Simulation summary

Task: estimate the WC result for wurtzite magnesium telluride.
Answer: calculated bandgap energy 2.40 eV
In experiments on it, the band gap is 3.49 eV (β, wurtzite, direct).